- the aqueous equilibrium C2H4N4 ⇌ C2H3N4⁻ + H⁺, ligand, in any protonation state: 3-amino-1,2,4-triazole: ωB97M-V/C-PCM//B3LYP-D4 with no outer waters and a literature proton hydration energy (remark: the same calculation in ωB97M-V/SMD missed its lab check) pKa (25 °C) 14.4
- silicon (Si), Os interstitial defect (Os_i), charge +2, atom: Si with 4 Si at 2.34 to 2.40 Å and 1 Os at 2.44 Å, 2.4 Å from the defect: r²SCAN ΔSCF (remark: such values missed their lab check; one k-point can split like atoms by about 0.3 eV; the frozen core may make Si's shifts 10 to 20% too large; less sure, as charge may have moved towards the hole) ΔE_B(Si 2p) relative to the perfect crystal 0.96 eV, final-state contribution to the Si 2p core-level shift relative to the perfect crystal -0.28 eV
- Rh(acac)(CO)(ads) on Rh(211), acac: acetylacetonate: rev-vdW-DF2 (remark: this method missed its lab check) ΔE_form (ref. Rh(s), CH4(g), H2O(g), H2(g)) 4.77 eV
- amorphous In-Ga-Zn-O (In:Ga:Zn = 3:1:2), O atom (bonded to 3 In and 1 Zn; 2.48 Å from the defect) at an O vacancy holding two H (charge 0; as two H on metals; the missing O was bonded to 2 In and 1 Ga; nearest metals Ga at 1.8 Å, In at 2.1 Å, In at 2.4 Å, Ga at 3.4 Å and Zn at 3.5 Å): DFT-r2SCAN (remark: such values missed their lab check; a learned potential made the glass) ¹⁷O quadrupolar coupling constant C_Q 3.95 MHz, quadrupolar asymmetry 0.44